Calculated properties

[rev-vdW-DF2] reaction Ru(C2H5)Cp(CO)2* + H* → RuCp(CO)2* + C2H6* on Ru(0001) precovered with 10.1 H per nm², cell cross-section 1.59 nm^2 (remark: this method missed its lab check on clean surfaces' barriers; the barrier may be too high, as the path starts above the reactants' lowest state; the search may have missed a lower arrangement of the layer; the clean surface's cell may differ in width): energy of the transition state less that on the clean surface, both relative to the gas = 0.41 eV
[RPBE//rev-vdW-DF2] dissociation of adsorbed BCl3 into adsorbed BCl2 and Cl on B-precovered Mo(321) (23.4 B atoms per nm²), cell cross-section 1.11 nm^2 (remark: the layer has a lower arrangement that the search missed; the saddle has no imaginary mode on a rigid slab; the surface itself rearranges; counts from the reactant's rearranged layer; the clean surface was searched harder than the layer): energy of the transition state less that on the clean surface, both relative to the gas = 1.52 eV